When P impurity at the hcp Ru (20-21)[1-210] symmetric tilt GB (substitutional at Ru site, 1.39 solute atoms/nm²) is calculated with r2SCAN, the shortest P-Ru contact is 2.29 Å, the Bader charge on the phosphorus solute is -0.31 e and the solute-induced expansion normal to the boundary (relative to the clean boundary) is -0.03 Å.
When Ru substituting for Al at the asymmetric 35.4° grain boundary (1 -4 1)/(-11 -4 5) (Σ27) in CsCl-type RuAl (lowest arrangement found, 3.53 antisite atoms per nm²) is calculated with LAK + Landauer transport (remark: the same calculation in r2SCAN missed its lab check on pure metals' clean boundaries; includes any change in the boundary's own structure; without spin, though a magnetic state lies lower), the increase in resistance-area product over the clean boundary is 0.115 fΩ m².
When a calcium-on-zirconium substitution in polar orthorhombic ZrO2 is calculated with r2SCAN with HSE06 band edges + a polaron self-interaction correction (remark: a charge may not be stable), the E_ZPL (electron capture, initial charge -1) is 4.48 eV, the E_rel (e⁻ capture at q = -1) is 1.11 eV, the avg. phonon energy (e⁻ capture at q = -1) is 55 meV, the Huang–Rhys factor S (lower bound, electron capture, q = -1) is 20.1, the configuration-coordinate crossing-point barrier for electron capture by the -1 charge state is 2.55 eV and the spectral width of the emission at T = 300 K (e⁻ capture, initial q = -1) is 0.66 eV.
We ran ωB97M-V/C-PCM//B3LYP-D4 on HF-induced Si–O bond rupture in the HSQ model compound SiH(OSiH3)2–OSiH3 in aqueous media (with 3 extra explicit water molecules and 1 M etchant, via an associative route) (remark: this method missed its lab check; in ωB97M-V/SMD it lies below a neighboring minimum, so is no barrier from that side) and found that its TS2 free energy referenced to the free reactants (H-transfer step, T = 25 °C) is 52.7 kJ mol⁻¹.